DFT results

Task: estimate the r2SCAN result for IrNi4Ca (space group Cmmm).
Answer: magnetization 0.34 T and Fermi-level spin polarization -42 %

Task: estimate the r²SCAN+U result for W4EuSrO12 (space group Pmm2).
Answer: magnetization 0.29 T and Fermi-level spin polarization 30 %